Computed values

compound  case  functional  remark  result
amorphous SiO2 after drying, with exposed, strained Si and a free OH coverage of 1.4 per nm²  reaction O-H* + Hf(MeCp)2Me(OMe) → O-Hf(MeCp)2Me* + MeOH (Hf(MeCp)2Me(OMe) = methoxo(methyl)bis(methylcyclopentadienyl)hafnium), at a gas pressure of 10 Pa, in a 1.45 nm² simulation cell  transition-state theory on optB88-vdW//r2SCAN+rVV10  r2SCAN+rVV10 missed its lab check on sticking probabilities; one patch of a glass that a learned potential made; the slab has a lower form; with estimated vibrations  log10 of the net rate per site in s⁻¹, ignoring competing reactions (150 °C) -2.4; log10 of the net rate per site in s⁻¹, ignoring competing reactions (250 °C) 0.5; log10 of the net rate per site in s⁻¹, ignoring competing reactions (350 °C) 1.5; log10 of the net rate per site in s⁻¹, ignoring competing reactions (450 °C) 0.7
Cu(111) (clean surface)  reaction Ru(C6H6)(chd) → C12H13Ru* + H* (by C-H scission; Ru(C6H6)(chd) = (benzene)(1,3-cyclohexadiene)ruthenium) at a full inhibitor layer of butanethiol (bound by BuSH → C4H9S* + ½ H2; 6.1 per nm²), less one molecule per cell,, A = 1.48 nm² per cell  r2SCAN+rVV10  -  reacting C-H distance at the transition state 1.91 Å; reacting H-Cu distance at the transition state 1.62 Å; reacting C-Cu distance at the transition state 2.08 Å
Mo(110) (clean surface)  reaction MoF6 → MoF4* + F* + F* at a full inhibitor layer of trimethoxy(propyl)silane (bound by Si(nPr)(OMe)3 → SiC5H13O2* + CH2O* + ½ H2; 2.0 per nm²), at a gas pressure of 10 Pa, in a 1.54 nm² simulation cell  transition-state theory on r2SCAN+rVV10  not checked against measurements; from a constrained structure, not a true saddle; the adsorbed precursor is ionized, so this holds only at about one per cell; the inhibitors move aside, over an unknown barrier; the rate leaves out the wait in a deeper state, so may be far too fast; the top may be a constrained point on the way into the layer; with estimated vibrations  log10 of the prefactor of the reaction from the adsorbed state in s⁻¹ (400 °C) 12.2; log10 of the rate constant of the reaction from the adsorbed state in s⁻¹ (400 °C) 9.9
amorphous Si3N4 with surface densities of 4.3 NH2 and 4.3 NH per nm²  reaction [C9H21NO3Si]H* + Hf(NMe2)4 → [C9H21NO3Si]Hf(NMe2)3* + HNMe2 (Hf(NMe2)4 = tetrakis(dimethylamido)hafnium) at a full inhibitor layer of (3-aminopropyl)triethoxysilane (bound by APTES → SiC9H22NO3* + H*; 1.7 per nm²), A = 1.16 nm² per cell  optB88-vdW//r2SCAN+rVV10  not checked against measurements; its edge-sharing tetrahedra may be unusually reactive; one patch of a glass that a learned potential made; the reference layer relaxed to a lower form; the slab has a lower form  reaction energy (from the separated reactants to the adsorbed products) -0.65 eV
Ru(0001) (clean surface)  bis(acetylacetonato)dicarbonylruthenium adsorbed on a full inhibitor layer of acetylacetone (enol) (bound by Hacac → C5H7O2* + ½ H2; 2.5 per nm²), less one molecule per cell,, A = 1.57 nm² per cell  transition-state theory on rev-vdW-DF2//r2SCAN+rVV10  not checked against measurements; with estimated vibrations  Arrhenius activation energy of molecular desorption (250 °C) 1.41 eV; log10 of the rate constant of molecular desorption in s⁻¹ (150 °C) 3.6; log10 of the rate constant of molecular desorption in s⁻¹ (250 °C) 6.8; log10 of the rate constant of molecular desorption in s⁻¹ (350 °C) 9.0
amorphous MoO3 with a surface OH density of 4.1 per nm², a proxy for native molybdenum oxide, with the product of O-H* + MoOF4 → O-MoOF3* + HF in place  reaction MoOF3* + H2 → MoHF3(OH)*, A = 1.46 nm² per cell  r2SCAN+rVV10  not checked against measurements; from a constrained structure, not a true saddle; one patch of a glass that a learned potential made; the precursor's own reaction is doubtful  transition-state energy (relative to the separated reactants) 2.08 eV
bare W(110)  reaction HfCl4 → HfCl3* + Cl* at a full inhibitor layer of 1-octanethiol (bound by OctSH → C8H17S* + ½ H2; 6.1 per nm²), 1.48 nm² cell, gas at 10 Pa  transition-state theory on r2SCAN+rVV10  not checked against measurements; a higher saddle may lie on the way; an unconfirmed saddle; with estimated vibrations  Arrhenius activation energy of the reaction from the adsorbed state (250 °C) 2.90 eV; log10 of the prefactor of the reaction from the adsorbed state in s⁻¹ (250 °C) 11.3; log10 of the rate constant of the reaction from the adsorbed state in s⁻¹ (250 °C) -16.6; log10 of the reverse rate constant in s⁻¹ (250 °C) 10.3; log10 of the forward rate per site in s⁻¹, ignoring the reverse reaction (250 °C) -27.3
OH-terminated a-HfO2 (6.7 groups/nm²) with WCl5 dissociatively chemisorbed as WCl4* + Cl*  reaction WCl4* + H2 → WHCl3* + HCl, at a gas pressure of 10 Pa, in a 1.19 nm² simulation cell  transition-state theory on optB88-vdW//r2SCAN+rVV10  not checked against measurements; one patch of a glass that a learned potential made  log10 of the net rate per site in s⁻¹, ignoring competing reactions (150 °C) -12.1; log10 of the net rate per site in s⁻¹, ignoring competing reactions (250 °C) -9.2; log10 of the net rate per site in s⁻¹, ignoring competing reactions (350 °C) -7.3; log10 of the net rate per site in s⁻¹, ignoring competing reactions (450 °C) -5.9